Computed values

r²SCAN predicts that Th₅SbTe₄ (I4/m) has a bandwidth of hyperbolic dispersion of 0.00 eV, a chroma in the L*a*b* color space of 14, a L* value of 63, an a* (CIE 1976 L*a*b*) of 11, a yellowness (b*) of 8 and a lowest of the three principal plasma energies of 4.97 eV.
HSE06 gives K₂Na₂BeP₂ (R3̄m) a computed band gap Eg of 1.6 eV.